DFT results

According to MGGAC, Ag2B2TeS2Se (space group C2) has a theoretical band gap of 1.81 eV.